- the reaction SiH3SiH2SiH2* → SiH2SiH2* + SiH3* on Si/Ti-terminated C54-TiSi2(131) (axes a < b < c): rev-vdW-DF2 (remark: not checked against measurements; a bond is so stretched that an adsorbate may be little more than its pieces) reaction energy (each species adsorbed separately) -0.60 eV
- polar Pca2₁ phase of Hf₀.₅Zr₀.₅O₂ with 6.25 cat.% Cd and compensating vacancies on 3.12% of O sites, fully relaxed, one Hf₁₅Zr₁₅Cd₂O₆₂ special quasirandom structure (SQS), single-domain, x_1 along the long axis and x_3 along P, with P referenced to fluorite: DFT-LDA (remark: not checked against measurements) elastic constant C44 78 GPa, elastic constant C55 81 GPa, elastic constant C66 112 GPa